Computed values

## O vacancy near the interface of orthorhombic HfO2(100) on amorphous Al2O3, at a depth of 2.1 Å inside the orthorhombic HfO2, measured from interface 2, with 3 Hf nearest neighbours
HSE results
remark: one site in one model; this method missed its lab check
isotropic HFCC (177Hf) of the atom with the largest spin population, charge state +1: 347.5 MHz